Computed values

| compound | space group | method | cell volume per atom [Å3/atom] |
|---|---|---|---|
| CdSnAsP | Cc, monoclinic | r²SCAN | 26.9 |
| Hf2TiSi3C6 | Cm, monoclinic | GGA-PBE | 12.8 |